DFT results

Task: estimate the SG4 result for Br substituting for Te in Cu3NiTe4 (P-43m) (1 in 16).
Answer: DOS near E_F (about ±0.4 eV) 0.625 states/eV per atom

Task: estimate the r²SCAN result for Sr4Cu3NiGe2Si2 (Fmm2).
Answer: DOS near E_F (about ±0.4 eV) 0.546 states/eV per atom

Task: estimate the HSE result for a neutral vacancy on the barium sublattice (VBa) (14-fold site) in hexagonal Ba4CaInAl5 (P-6m2, No. 187) (44-atom cell).
Answer: DOS near E_F (about ±0.4 eV) 0.507 states/eV per atom

Q: What does vdW-DF-C09 give for a neutral vacancy on the tungsten sublattice (VW) in trigonal NbWSi2C4 (P3m1, No. 156) (32-atom cell)?
A: The DOS near E_F (about ±0.4 eV) is 0.299 states/eV per atom.

Q: What does MS1 give for monoclinic Pt2Ni3 (Pm, No. 6)?
A: The DOS near E_F (about ±0.4 eV) is 0.611 states/eV per atom, the spin polarisation near the Fermi level is -30.07 % and the maximum spin magnetic moment on a single atom is 1.099 μB.

Q: What does r²SCAN give for a selenium-on-phosphorus substitution (SeP) in orthorhombic Mo5B2P (Fmmm, No. 69) (1 in 4)?
A: The DOS near E_F (about ±0.4 eV) is 0.624 states/eV per atom.

Q: What does HSE give for a vanadium-on-platinum substitution in hexagonal Pt2B (P6_3/mmc, No. 194) (1 in 16)?
A: The DOS near E_F (about ±0.4 eV) is 0.357 states/eV per atom, the spin polarisation near the Fermi level is 8.43 %, the total spin magnetic moment of the cell is 2.636 μB and the maximum spin magnetic moment on a single atom is 2.217 μB.

Task: estimate the TM result for a neutral H interstitial in Y3AgIn5 (P31m) (27-atom cell).
Answer: DOS near E_F (about ±0.4 eV) 0.439 states/eV per atom

Task: estimate the r²SCAN+SOC result for rhombohedral Mg5Al9 (R-3m, No. 166).
Answer: DOS near E_F (about ±0.4 eV) 0.389 states/eV per atom

Task: estimate the r²SCAN+SOC result for a magnesium-on-scandium substitution (MgSc) (site 1 of 3) in trigonal Sc3ZrGe2C2 (P3m1, No. 156) (1 in 12).
Answer: DOS near E_F (about ±0.4 eV) 0.277 states/eV per atom

Task: estimate the rVV10 result for a neutral Se vacancy (next to 1 Mo and 2 Ta) in TaMo2ReSe8 (Pmm2) (24-atom cell).
Answer: DOS near E_F (about ±0.4 eV) 0.429 states/eV per atom, spin polarisation near the Fermi level 2.89 %, total spin magnetic moment of the cell 0.798 μB and maximum spin magnetic moment on a single atom 0.218 μB

Task: estimate the HSE result for Li substituting for Al in Pt2CuAl (P4/mmm) (25% Li).
Answer: DOS near E_F (about ±0.4 eV) 0.235 states/eV per atom

Q: What does r²SCAN give for a germanium-on-cobalt substitution (GeCo) in fluorite-type cobalt disilicide (Fm-3m, No. 225) (1 in 8)?
A: The DOS near E_F (about ±0.4 eV) is 0.203 states/eV per atom.

Q: What does r²SCAN+SOC give for an indium-on-ruthenium substitution (InRu) in orthorhombic calcium ruthenium trioxide (Cmcm, No. 63) (1 in 6)?
A: The DOS near E_F (about ±0.4 eV) is 0.625 states/eV per atom.

Task: estimate the MN15-L result for tetragonal Ta3Cr (P4/mmm, No. 123).
Answer: DOS near E_F (about ±0.4 eV) 1.119 states/eV per atom

Q: What does GGA-PBEsol give for monoclinic BaMn3O6 (C2/m, No. 12) (remark: not the ground state)?
A: The DOS near E_F (about ±0.4 eV) is 0.393 states/eV per atom, the spin polarisation near the Fermi level is -9.73 % and the maximum spin magnetic moment on a single atom is 3.068 μB.

Task: estimate the r²SCAN+SOC result for neutral arsenic on the phosphorus site (AsP) in orthorhombic Nb3As2P (Imm2, No. 44) (36-atom cell).
Answer: DOS near E_F (about ±0.4 eV) 0.240 states/eV per atom

Q: What does r²SCAN give for a selenium-on-antimony substitution (SeSb) in monoclinic ordered AlAs0.5Sb0.5 (C2/m, No. 12) (1 in 18)?
A: The DOS near E_F (about ±0.4 eV) is 0.320 states/eV per atom.

Q: What does r²SCAN+rVV10 give for P substituting for N (next to 3 Mo and 3 W) in WMo2CrN4 (P-6m2) (1 in 16)?
A: The DOS near E_F (about ±0.4 eV) is 0.542 states/eV per atom.

Q: What does HSE give for a gadolinium-on-titanium substitution (GdTi) in γ-titanium monoaluminide (1 in 16)?
A: The DOS near E_F (about ±0.4 eV) is 0.419 states/eV per atom, the spin polarisation near the Fermi level is 4.98 %, the total spin magnetic moment of the cell is 9.149 μB and the maximum spin magnetic moment on a single atom is 7.463 μB.

Task: estimate the BLYP result for tetragonal Fe6Co4PtNi (P4mm, No. 99).
Answer: DOS near E_F (about ±0.4 eV) 0.954 states/eV per atom, spin polarisation near the Fermi level -70.22 % and maximum spin magnetic moment on a single atom 2.946 μB

Task: estimate the r²SCAN+SOC result for a neutral vacancy on the ruthenium sublattice (VRu) in tetragonal ZrRuPdGa (I-4m2, No. 119) (32-atom cell).
Answer: DOS near E_F (about ±0.4 eV) 0.383 states/eV per atom

Q: What does HSEsol+SOC give for a neutral S vacancy (site 7 of 8) in WTiMo2S8 (P3m1) (36-atom cell)?
A: The DOS near E_F (about ±0.4 eV) is 0.105 states/eV per atom.

Task: estimate the GGA-PBEsol result for orthorhombic TaSi3C4 (Amm2, No. 38).
Answer: DOS near E_F (about ±0.4 eV) 0.275 states/eV per atom